DFT results

compound & symmetry & system & theory & result \\
\hline
Al₂CuV & P4/mmm, no. 123 & on the lattice of VPtAl2 & r2SCAN+SOC & electronic density of states near the Fermi level (within about 0.2 eV) 0.385 states/eV per atom; average Fermi velocity 3.983 10⁵ m/s \\
Cu₃PdHf₂ & P4mm, no. 99 & - & DFT-HSE06 & electronic density of states near the Fermi level (within about 0.2 eV) 0.311 states/eV per atom \\
YMoSn & P4/nmm & - & DFT (LDA) & electronic density of states near the Fermi level (within about 0.2 eV) 0.987 states/eV per atom \\
NiAs-type TiSe & - & -2% biaxial strain in the (11-20) plane & DFT-PBEsol & electronic density of states near the Fermi level (within about 0.2 eV) 0.559 states/eV per atom; strain energy 9.672 meV atom⁻¹; mean in-plane normal stress in the tension-positive convention -4.837 GPa \\